B2 CoFe / r2SCAN+rVV10 / average interband ε_2 from 800 to 2500 nm 12.3 / volume-normalized absorption cross-section of a small spherical particle in water, averaged over λ = 700–1350 nm 6.4 μm² per μm³ / volume-normalized absorption cross-section of a small spherical particle in water, averaged over λ = 400–700 nm 13.4 μm² per μm³
Hf₃N₂Ta (space group Cmcm) / r2SCAN / average interband ε_2 from 800 to 2500 nm 22.4 / volume-normalized absorption cross-section of a small spherical particle in water, averaged over λ = 700–1350 nm 7.7 μm² per μm³ / volume-normalized absorption cross-section of a small spherical particle in water, averaged over λ = 400–700 nm 14.7 μm² per μm³
Zr5Sn3B (space group P63/mcm) / r2SCAN / average interband ε_2 from 800 to 2500 nm 23.3 / volume-normalized absorption cross-section of a small spherical particle in water, averaged over λ = 700–1350 nm 5.3 μm² per μm³ / volume-normalized absorption cross-section of a small spherical particle in water, averaged over λ = 400–700 nm 12.5 μm² per μm³
FeMn₃ (space group Immm) / r2SCAN / average interband ε_2 from 800 to 2500 nm 43.9 / volume-normalized absorption cross-section of a small spherical particle in water, averaged over λ = 700–1350 nm 3.2 μm² per μm³ / volume-normalized absorption cross-section of a small spherical particle in water, averaged over λ = 400–700 nm 11.7 μm² per μm³
GaSc₄Zn₃ (space group Im3̄m) / r2SCAN / average interband ε_2 from 800 to 2500 nm 10.5 / volume-normalized absorption cross-section of a small spherical particle in water, averaged over λ = 700–1350 nm 4.3 μm² per μm³ / volume-normalized absorption cross-section of a small spherical particle in water, averaged over λ = 400–700 nm 15.6 μm² per μm³
C₃Cr₂Ta₂ (space group C2/m) / r2SCAN / average interband ε_2 from 800 to 2500 nm 40.2 / volume-normalized absorption cross-section of a small spherical particle in water, averaged over λ = 700–1350 nm 4.4 μm² per μm³ / volume-normalized absorption cross-section of a small spherical particle in water, averaged over λ = 400–700 nm 13.3 μm² per μm³
C₃Nb₂Zr₂ (space group R3̄m) / r2SCAN+rVV10 / average interband ε_2 from 800 to 2500 nm 31.9 / volume-normalized absorption cross-section of a small spherical particle in water, averaged over λ = 700–1350 nm 5.9 μm² per μm³ / volume-normalized absorption cross-section of a small spherical particle in water, averaged over λ = 400–700 nm 13.7 μm² per μm³
PdAuO2 (space group C2/m), wavelength: 633, thickness: 10 / r2SCAN / average interband ε_2 from 800 to 2500 nm 22.0